[r²SCAN] In2 Ni1 Pt3 Y2 (P3m1, no. 156): average Y Bader charge = 1.79 e, average Ni Bader charge = -0.46 e, average Pt Bader charge = -1.35 e, average In Bader charge = 0.47 e
[r²SCAN+rVV10] I4 Pt1 Tl2 (P4/mmm, no. 123): formation enthalpy = -0.45 eV/atom
[r²SCAN] Sc6PtSn2 (P-62m): average interband ε₂ between 800 and 2500 nm = 27
[r²SCAN] Cu1 In3 Sr2 (Cm, no. 8): average Sr Bader charge = 1.33 e, average Cu Bader charge = -0.66 e, average In Bader charge = -0.67 e
[r²SCAN] In3 Ir1 Pt1 Ti3 (P-6, no. 174): N(E_F) with SOC = 0.49 per eV per atom
[r²SCAN] Gd4CoCd (F-43m), 155Gd Mössbauer spectrum: mean IS (vs. SmPd3 source) = 0.09 mm/s
[r²SCAN] VMnIrZn (F-43m): V/N = 13.6 Å^3/atom
[r²SCAN shifted to the HSE06 gap] Ba2CaUO6 (P21/c): direct absorption edge (α = 1 μm⁻¹) = 4.81 eV, theoretical onset energy in excess of the band gap E_g = 0.68 eV, direct absorption edge (α = 10 μm⁻¹) = 5.08 eV, optical absorption coefficient for vertical transitions at a wavelength of 589 nm = 0.00 per μm, ideal PCE at 0.5 μm absorber thickness (direct transitions only) = 0.0 %